Computed values

LaYAl2O6 (Imm2) (+1.8% shear strain between [001] and [100]) was studied in GGA-PBEsol, where its E(ε) − E(0) equals 0.988 meV per atom and its stress in shear equals 1.678 GPa.
Al₁₂As₉SbP₂ (Pm) (biaxially strained by +2.4% in the (010) plane) was studied in GGA-PBE, where its distance from phosphorus to the furthest atom in its first coordination sphere equals 2.453 Å and its strain along the (010) plane normal equals -1.247 %.
SnWO5 (I4mm) was studied in DFT-LDA (remark: doubtful: it includes the strain energy of another functional's geometry), where its ΔE_f equals -2.0 eV per atom.
intermetallic CoNi₂Sn₆ (I4/mmm) was studied in SevenNet-0 (machine-learned potential), where its elastic stiffness coefficient c44 equals 15.84 GPa.